DFT results

DFT-PBEsol predicts that As1 Ba4 Br2 Cl3 (Imm2) has a transverse acoustic velocity v_T in polycrystalline form of 1.661 km s⁻¹ and a θ_D^el of 166.0 K.
PET-MAD-S 1.6 (machine-learned potential) gives Hf3 N2 Ti1 Zr4 (Fmmm) a transverse acoustic velocity v_T in polycrystalline form of 2.569 km s⁻¹ and a θ_D^el of 326.7 K.